Computed values

According to DFT-HSE06, interstitial Ni diffusion in monoclinic HfO₂ [P2₁/c] (monoclinic, q = +2) (remark: At the highest saddle the closed shell isn't the lowest electronic state; If the spin changes on the way, to 2 unpaired electrons, the barrier in r2SCAN could be as low as 3.27 eV; If the spin changes on the way, to 2 unpaired electrons, the barrier in HSE06 could be as low as 3.10 eV) has a migration barrier within the (1 0 0) plane of 3.87 eV.